DFT results

* Pd2O3 (space group Cmmm), neutral C interstitial, 30-atom cell: PBEsol density of states within about 0.4 eV of the Fermi level 0.425 states/eV per atom
* Au1 Ni2 Sn4 (space group R-3m, No. 166), molybdenum substituting for gold, sublattice concentration 1/4: MS1 density of states within about 0.4 eV of the Fermi level 0.410 states/eV per atom
* Pt2Si (space group I4/mmm), Pb substituting for Si, 1 in 8: HSE06 density of states within about 0.4 eV of the Fermi level 0.220 states/eV per atom
* Ag2CuAl2 (space group Imm2): PBEsol density of states within about 0.4 eV of the Fermi level 0.305 states/eV per atom
* C3 Nb2 V1 W1 (space group R3m, No. 160), neutral niobium on the tungsten site, 28 atoms per supercell: HSE03 density of states within about 0.4 eV of the Fermi level 0.284 states/eV per atom
* Ba2 Ge4 Ir1 Pt3 (space group P-4m2, No. 115), strontium substituting for barium, sublattice concentration 1/8: HSE06 density of states within about 0.4 eV of the Fermi level 0.405 states/eV per atom
* CoNi2Cu3Al6 (space group Cmmm), neutral Ni-on-Cu antisite (next to 8 Al, 3 Cu and 3 Ni), 24-atom cell: r²SCAN+rVV10 density of states within about 0.4 eV of the Fermi level 0.299 states/eV per atom, spin polarisation near the Fermi level -9.10 %, net spin moment of the cell 1.919 μB, largest spin moment on one atom 1.020 μB
* C2 Ge5 Si9 (space group Pmm2, No. 25), arsenic substituting for germanium (next to 1 C), sublattice concentration 1/20: r²SCAN+SOC density of states within about 0.4 eV of the Fermi level 0.090 states/eV per atom
* CaRhCu4 (space group F-43m): r2SCAN density of states within about 0.4 eV of the Fermi level 0.381 states/eV per atom
* barium silicide (space group P6/mmm, No. 191), magnesium substituting for silicon, sublattice concentration 1/24: PBEsol density of states within about 0.4 eV of the Fermi level 0.482 states/eV per atom
* WMoSn (space group I4/mmm), Mn substituting for Mo, 1 in 10: WC density of states within about 0.4 eV of the Fermi level 0.436 states/eV per atom
* C1 Hf2 N2 Nb2 (space group C2, No. 5), phosphorus substituting for carbon, sublattice concentration 1/5: r²SCAN+SOC density of states within about 0.4 eV of the Fermi level 0.405 states/eV per atom